DFT results

| crystal | space group | system | functional | result |
|---|---|---|---|---|
| HfMo3C2N2 | C2/m | - | DFT-r2SCAN | formation energy per atom -0.50 eV/atom |
| SrCa4MgSe6 | C2/m | - | DSH | calculated band-gap energy 3.71 eV |
| Sr2MgBN3 | P4/mmm | - | DFT-HSE06 | calculated band-gap energy 1.36 eV |
| MoCo4Al5 | P4/mmm | +2.4% equibiaxial strain in (001), other strain components zero | DFT-PBEsol | average DOS within approximately ±0.2 eV of the Fermi level 0.711 states/eV per atom; energy relative to the unstrained structure 17.75 meV per atom; average in-plane stress (tensile positive) 9.333 GPa |